GaIn4As3N2 (space group Imm2) by LDA (remark: doubtful: it includes the strain energy of another functional's geometry) => mixing energy relative to GaIn4N5 and GaIn4As5 in the Imm2 structure 107.4 meV atom⁻¹